Computed values

With DFT-PBEsol, we obtain for NaAg₃TiTe₄ in P-43m, No. 215 a formation energy of -0.4 eV per atom.